Calculated properties

We ran PBEsol on a neutral O vacancy (V_{O}) (site 4 of 5) in ZnFePO5 (P-1, no. 2) (32-atom supercell, elemental reference states) (remark: doubtful) and found that its E_f is 3.93 eV.
We ran r²SCAN on a neutral Zn vacancy (V_{Zn}) (site 1 of 3) in MgCd2Zn3Se6 (P3m1, no. 156) (36-atom supercell, elemental reference states) and found that its E_f is 3.80 eV.
We ran PBEsol on a neutral Ti vacancy in Ti2NbB4 (Immm) (35-atom cell, from the pure elements) and found that its E_f is 5.17 eV.
When neutral S on the N site (S_{N}) (site 2 of 3) in VS2N3Br2 (P-1, no. 2) (32-atom supercell, elemental reference states) is calculated with r²SCAN (remark: doubtful: it includes the strain energy of another functional's geometry), the E_f is 0.08 eV.
When neutral interstitial B (B_{i}) in MnFe5Co2 (I4/mmm, no. 139) (32-atom supercell, elemental reference states) is calculated with PBEsol, the E_f is 1.16 eV.
When a neutral Sc vacancy (V_{Sc}) (site 1 of 5) in ordered Sc0.875Al0.125N (P2/m, no. 10) (32-atom supercell, elemental reference states) is calculated with r²SCAN+rVV10 (remark: doubtful: it includes the strain energy of another functional's geometry), the E_f is 10.18 eV.
We ran r²SCAN on a neutral S-on-Te antisite (next to 2 Be) in Be2Hg2STe3 (Pmm2) (32-atom cell, from the pure elements) and found that its E_f is -0.57 eV.
When neutral Tl on the Cs site (Tl_{Cs}) in Cs2TlMnCl6 (Fm-3m, no. 225) (40-atom supercell, elemental reference states) is calculated with r²SCAN+rVV10, the E_f is 2.77 eV.
We ran mBEEF on neutral Ga on the As site (Ga_{As}) (site 4 of 5) in ordered In0.875Ga0.125P0.375As0.625 (P1, no. 1) (32-atom supercell, elemental reference states) (remark: doubtful: it includes the strain energy of another functional's geometry) and found that its E_f is 2.15 eV.
We ran PET-OMat-S (machine-learned potential) on a neutral S vacancy (V_{S}) (site 2 of 5) in TaW3S5Se3 (P1, no. 1) (24-atom supercell, elemental reference states) (remark: doubtful: it includes the strain energy of another functional's geometry) and found that its E_f is 2.97 eV.
We ran r²SCAN+D3(BJ) on neutral Mg on the Zn site (Mg_{Zn}) (14-fold site) in MgCu3Zn9 (P-1, no. 2) (26-atom supercell, elemental reference states) and found that its E_f is -0.07 eV.
We ran PBEsol on a neutral Ti vacancy (V_{Ti}) in Ta2TiC2Si (I4mm, no. 107) (30-atom supercell, elemental reference states) and found that its E_f is 6.50 eV.
When a neutral Ru vacancy (V_{Ru}) (next to 6 Hf and 2 Nb) in Hf5NbRu6 (Immm, no. 71) (24-atom supercell, elemental reference states) is calculated with HSE06 (remark: doubtful: it includes the strain energy of another functional's geometry), the E_f is 2.24 eV.
When a neutral Ge vacancy (V_{Ge}) (next to 2 Si and 2 Sn) in Sn5Ge4Si3 (Pm, no. 6) (24-atom supercell, elemental reference states) is calculated with MS-B86bl (remark: doubtful: it includes the strain energy of another functional's geometry), the E_f is 1.26 eV.
We ran PBEsol on a neutral Bi vacancy (V_{Bi}) in In2SbBi (I-42d, no. 122) (32-atom supercell, elemental reference states) (remark: doubtful) and found that its E_f is 1.88 eV.
We ran PET-OMat-S (machine-learned potential) on a neutral Ni vacancy (V_{Ni}) in LaZrNi2Ge2 (P-3m1, no. 164) (24-atom supercell, elemental reference states) and found that its E_f is 1.10 eV.
We ran SCAN+rVV10 on a neutral Po-on-Be antisite in zinc-blende BePo (F-43m) (32-atom cell, Po-rich) (remark: doubtful: it includes the strain energy of another functional's geometry) and found that its E_f is 3.48 eV.
When a neutral Ge vacancy (V_{Ge}) (5-fold site) in ordered SrMg2Sn0.5Ge1.5 (P-4m2, no. 115) (30-atom supercell, elemental reference states) is calculated with optB86b-vdW (remark: doubtful: it includes the strain energy of another functional's geometry), the E_f is 2.10 eV.
When a neutral Al vacancy (V_{Al}) in NbRh2Al (P4/mmm, no. 123) (32-atom supercell, elemental reference states) is calculated with r²SCAN, the E_f is 3.86 eV.
When a neutral La vacancy (V_{La}) in antiperovskite La3InO (Pm-3m, no. 221) (40-atom supercell, elemental reference states) is calculated with MACE-MPA-0 (machine-learned potential), the E_f is 1.32 eV.
We ran PBEsol on a neutral In vacancy (V_{In}) in ordered Zr3In0.5Al0.5 (Pm-3, no. 200) (32-atom supercell, elemental reference states) and found that its E_f is 3.59 eV.
We ran PET-OMat-S+D3(BJ) (machine-learned potential) on a neutral Se vacancy (V_{Se}) in Hf2ZrS4Se2 (P-3m1, no. 164) (36-atom supercell, elemental reference states) and found that its E_f is 3.25 eV.
We ran r²SCAN on neutral interstitial H (H_{i}) in SrIn4Ga3 (P4/mmm, no. 123) (32-atom supercell, elemental reference states) and found that its E_f is 0.79 eV.
When neutral interstitial O (O_{i}) in Au3Ag3Al2 (P-62m, no. 189) (24-atom supercell, elemental reference states) is calculated with SOGGA (remark: doubtful: it includes the strain energy of another functional's geometry), the E_f is -1.48 eV.
When a neutral native Cl interstitial (Cl_{i}) in Na2H4AlO4Cl (P4/nmm, no. 129) (48-atom supercell, elemental reference states) is calculated with LDA (remark: doubtful: it includes the strain energy of another functional's geometry), the E_f is 1.44 eV.
We ran PBEsol on a neutral Ga vacancy (V_{Ga}) (site 3 of 5) in Y3TiGa12 (P4/mmm, no. 123) (32-atom supercell, elemental reference states) and found that its E_f is 0.96 eV.
When a neutral Sn vacancy (V_{Sn}) in ordered Sn0.1Si0.9 (I-4, no. 82) (40-atom cell, Sn-rich growth conditions) is calculated with PBEsol (remark: doubtful), the E_f is 3.64 eV.
When a neutral Pd vacancy in SrPdF6 (R-3) (32-atom cell, from the pure elements) is calculated with MACE-MPA-0 (machine-learned potential), the E_f is 9.64 eV.
We ran PBEsol on a neutral Ir vacancy in VIr2Co (P4/mmm) (32-atom cell, from the pure elements) and found that its E_f is 3.15 eV.
We ran HSE06 on a neutral Zr vacancy (V_{Zr}) (site 2 of 3) in ordered Hf0.375Zr0.375Ti0.25N (Cm, no. 8) (48-atom supercell, elemental reference states) (remark: doubtful: it includes the strain energy of another functional's geometry) and found that its E_f is 2.34 eV.
When a neutral native Sn interstitial (Sn_{i}) in ordered Cd2Sn2.5Ge0.5O8 (P-1, no. 2) (26-atom supercell, elemental reference states) is calculated with r²SCAN, the E_f is 0.99 eV.
We ran PBEsol on a neutral H interstitial in Ba4Ca3Mg (P4/mmm) (32-atom cell, from the pure elements) and found that its E_f is -0.77 eV.